* Ag2Pt in P-3m1, no. 164: r2SCAN meta-GGA lattice constant a 2.818 Å, lattice constant c 7.119 Å, density 13.94 g/cm³, mean distance to the nearest neighbour 2.818 Å, shortest distance between two atoms 2.818 Å
* InY3O in Pm-3m, no. 221: r2SCAN meta-GGA lattice constant a 4.771 Å
* Pt2SSe2Te in Cm, no. 8, I incorporated on the S sublattice (IS) (site 1 of 2), site fraction 1/6: r²SCAN+D3(BJ) lattice constant a 12.78 Å, lattice constant b 3.763 Å, lattice constant c 12.82 Å, mean distance from the doped site to its 3 nearest neighbours 2.765 Å, change in volume per atom 3.745 %
* SnMoW in I4/mmm, no. 139: r2SCAN meta-GGA lattice constant a 3.199 Å, lattice constant c 21.94 Å, density 11.79 g/cm³, mean distance to the nearest neighbour 2.737 Å, mean distance from Mo to its 13 nearest neighbours 2.935 Å
* ZnMg5O6 in R32, no. 155, P incorporated on the O sublattice (PO) (site 1 of 3), site fraction 1/24: r2SCAN meta-GGA lattice constant a 6.072 Å, lattice constant c 12.96 Å, mean distance from the doped site to its 5 nearest neighbours 2.346 Å, change in volume per atom 4.037 %
* Zr2Ta2MoC5 in Imm2, Se substituting for C (site 2 of 5), 1 in 15: r2SCAN meta-GGA lattice constant a 3.236 Å, lattice constant b 4.622 Å, lattice constant c 16.24 Å, mean distance from the doped site to its 6 nearest neighbours 2.574 Å, change in volume per atom 4.408 %
* PtSbAs in P2_13, no. 198: r2SCAN meta-GGA lattice constant a 6.261 Å
* MnFe8 in I4/mmm: DFT (PBEsol) lattice constant a 8.366 Å, lattice constant c 2.776 Å, density 8.574 g/cm³, mean distance to the nearest neighbour 2.407 Å, shortest distance between two atoms 2.404 Å
* IrZnF6 in R-3, no. 148: r2SCAN meta-GGA lattice constant a 4.997 Å, lattice constant c 13.80 Å
* ordered MoS1.5Se0.5 in R3m, no. 160, P incorporated on the Se sublattice (PSe) (site 1 of 2), site fraction 1/6: r²SCAN+D3(BJ) lattice constant a 3.208 Å, lattice constant c 73.60 Å, mean distance from the doped site to its 3 nearest neighbours 2.399 Å, change in volume per atom -1.308 %
* Ti2CAs in R-3m, no. 166, Mn incorporated on the Ti sublattice (MnTi), site fraction 1/14: r2SCAN meta-GGA lattice constant a 3.219 Å, lattice constant c 17.65 Å, mean distance from the doped site to its 3 nearest neighbours 2.056 Å, change in volume per atom -1.452 %
* NiIr2La2 in C2/m, no. 12, Pt incorporated on the Ir sublattice (PtIr), site fraction 1/12: r2SCAN meta-GGA lattice constant a 7.112 Å, lattice constant b 8.665 Å, lattice constant c 4.286 Å, mean distance from the doped site to its 10 nearest neighbours 2.936 Å, change in volume per atom 0.314 %
* Co3RhRu3 in R3m, no. 160: DFT (PBEsol) lattice constant a 2.603 Å, lattice constant c 43.77 Å, density 11.31 g/cm³, mean distance to the nearest neighbour 2.521 Å, shortest distance between two atoms 2.441 Å
* GeS2 in I-42d, Bi substituting for S, 1 in 20: HSE06 hybrid DFT lattice constant a 5.760 Å, lattice constant c 9.179 Å, mean distance from the doped site to its 2 nearest neighbours 2.714 Å, change in volume per atom 2.796 %
* chalcopyrite AgGaS2 in I-42d, V substituting for Ag, 1 in 8: r2SCAN meta-GGA lattice constant a 5.766 Å, lattice constant c 10.30 Å, mean distance from the doped site to its 4 nearest neighbours 2.452 Å, change in volume per atom -0.391 %
* Ba2CdZnO2S2 in P3m1: HSE06 hybrid DFT lattice constant a 4.130 Å, lattice constant c 12.33 Å, density 5.000 g/cm³, mean distance to the nearest neighbour 2.270 Å, shortest distance between two atoms 1.885 Å